[PBEsol on HSE06 geometries] beta-gallium oxide [C2/m, monoclinic], chlorine–lithium complex (Cl_O–Li_Ga), charge 0, spin 1/2, on the Ga site with 4 O at a mean 1.84 Å and the O site with 3 Ga at a mean 1.91 Å, about C1 symmetry, nucleus: Ga with 4 O at 1.83 to 1.86 Å, 3.22 Å from the atom with the most spin (remark: the isotropic part lacks core polarization): gallium-69 contact hyperfine constant = -22.7 MHz, ⁶⁹Ga anisotropic hyperfine parameter b (A∥ = a + 2b) = 0.71 MHz
[PBEsol on HSE06 geometries] cubic gallium phosphide, sulfur–vacancy complex (S_P–Va_Ga), charge 0, spin 1, about C3v symmetry, nucleus: Ga with 4 P at 2.36 to 2.38 Å, 2.36 Å from the atom with the most spin, mean of 6 alike (remark: rough, as it's sensitive to the k-mesh; the isotropic part lacks core polarization): gallium-69 contact hyperfine constant = -2.14 MHz, ⁶⁹Ga anisotropic hyperfine parameter b (A∥ = a + 2b) = 2.98 MHz
[r2SCAN on HSE06 geometries] alpha-gallium nitride, arsenic–magnesium complex (As_N–Mg_Ga), charge 0, spin 1/2, about C3v symmetry, nucleus: Ga with 3 N at 1.92 to 1.94 Å and 1 As at 2.29 Å, 2.29 Å from the atom with the most spin, mean of 3 alike (remark: the isotropic part lacks core polarization; in a test radical the isotropic part was over 25% off the all-electron value): gallium-69 contact hyperfine constant = -37.1 MHz, ⁶⁹Ga anisotropic hyperfine parameter b (A∥ = a + 2b) = 4.26 MHz
[HSE] zinc-blende gallium arsenide, tin–vacancy complex (Sn_Ga–Va_As), charge +1, spin 1/2, about Cs symmetry, nucleus: Ga with 4 As at 2.45 to 2.47 Å, 4.15 Å from the atom with the most spin (remark: this charge is never the stable one; the isotropic part lacks core polarization): gallium-69 contact hyperfine constant = 136 MHz, ⁶⁹Ga anisotropic hyperfine parameter b (A∥ = a + 2b) = 5.72 MHz
[DD-PBE0 on HSE06 geometries] diamond-cubic germanium [Fd3̄m, cubic], gallium–vacancy pair (Ga_Ge–Va_Ge), at the measured lattice, charge -2, spin 1/2, about Cs symmetry, nucleus: Ga with 3 Ge at 2.43 Å, part of the defect, 3.73 Å from the atom with the most spin (remark: probably depends on the cell's size; sensitive to the k-mesh; the isotropic part lacks core polarization): gallium-69 contact hyperfine constant = -10.5 MHz, ⁶⁹Ga anisotropic hyperfine parameter b (A∥ = a + 2b) = 2.53 MHz
[HSE] ordered Hf₀.₅Zr₀.₅O₂ [Pc, monoclinic], gallium–nitrogen complex (Ga_Hf–N_O), polar orthorhombic phase, Hf and Zr in alternate (001) planes, charge +3, spin 1/2, on the O site with 1 Hf and 2 Zr at a mean 2.11 Å, about C1 symmetry, nucleus: Ga with 4 O at 1.84 to 1.97 Å and 1 N at 1.93 Å, part of the defect, 1.93 Å from the atom with the most spin (remark: the isotropic part lacks core polarization): gallium-69 contact hyperfine constant = 147 MHz, ⁶⁹Ga anisotropic hyperfine parameter b (A∥ = a + 2b) = 14.4 MHz
[DD-PBE0 on HSE06 geometries] quartz (silica) [P3₂21, trigonal], gallium–copper complex (Ga_Si–Cuᵢ), charge +1, spin 1/2, about C1 symmetry, nucleus: Ga with 4 O at 1.74 to 1.91 Å, part of the defect, 2.8 Å from the atom with the most spin (remark: the isotropic part lacks core polarization): gallium-69 contact hyperfine constant = -9.26 MHz, ⁶⁹Ga anisotropic hyperfine parameter b (A∥ = a + 2b) = 0.62 MHz
[DD-PBE0 on HSE06 geometries] monoclinic zirconia, gallium–vacancy complex (Ga_Zr–Va_O), charge -2, spin 1/2, on the O site with 3 Zr at a mean 2.09 Å, about C1 symmetry, nucleus: Ga with 2 O at 1.93 to 2.14 Å, part of the defect, 2.99 Å from the atom with the most spin (remark: the isotropic part lacks core polarization): gallium-69 contact hyperfine constant = -167 MHz, ⁶⁹Ga anisotropic hyperfine parameter b (A∥ = a + 2b) = 11.5 MHz
[r2SCAN on HSE06 geometries] 4H-silicon carbide, beryllium–gallium complex (Be_Si–Ga_Si), 4H polytype, charge 0, spin 1/2, on the hexagonal site of Si and the hexagonal site of Si, about C1 symmetry, nucleus: Ga with 4 C at 1.97 to 2.09 Å, part of the defect, 3.57 Å from the atom with the most spin (remark: not fully relaxed; probably depends on the cell's size; the isotropic part lacks core polarization; in a test radical the isotropic part was over 25% off the all-electron value): gallium-69 contact hyperfine constant = -32.3 MHz, ⁶⁹Ga anisotropic hyperfine parameter b (A∥ = a + 2b) = 4.83 MHz